Calculated properties

With DFT-PBEsol, we obtain for randomly located tungsten vacancy defects (V_W) in WSi2 (tungsten silicide) (space group I4/mmm, tetragonal) (concentration 10% on the tungsten sublattice, 3.2 per 100 sites overall) a shortest W–W distance of 3.15 angstrom, a smallest separation between any tungsten atom and its nearest silicon neighbour of 2.56 angstrom and a shortest Si–Si distance of 2.43 angstrom.